Calculated properties

formula  case  theory  remark  mean initial-state ΔEB(O 1s) relative to the same atoms with no defect [eV]
amorphous InGaZnO4 of low density (4.75 g/cm³)  12 O atoms (those within 4 Å of the defect) at an O vacancy holding one H (charge +1; as H on metal; the missing O was bonded to 1 In and 2 Ga; nearest metals In at 2.0 Å, Ga at 2.7 Å, Ga at 2.9 Å, Zn at 3.2 Å and Zn at 3.3 Å)  r2SCAN  not checked against measurements; a learned potential made the glass; includes a lasting rearrangement of the glass; without the cell's charged background, about 0.2 eV higher per unit of positive charge  0.04